DFT results

When a Hf atom (bonded to 1 H at 1.90 Å and 6 O at 1.98 to 2.50 Å; bonded to the added H; 3.5 Å into the amorphous HfO2 from the interface) at interstitial H (charge -1; 2.9 Å into the amorphous HfO2 from the interface) in a stack of a-HfO2/a-SiO2 stack is calculated with PBEsol ΔSCF on HSE06 geometries (remark: atoms' shifts narrowly missed their lab check; one small model of the interface; includes a wider rearrangement of the stack; the frozen core made Hf's shifts 21% too large in test molecules), the EB − ⟨EB⟩ for Hf 4f (average taken inside the amorphous HfO2 without the defect) is -0.42 eV, the initial-state contribution to the Hf 4f core-level shift relative to the mean line position inside defect-free amorphous HfO2 is -0.34 eV and the ΔBE(Hf 4f), final-state component, w.r.t. avg. BE inside defect-free a-HfO2 is -0.08 eV.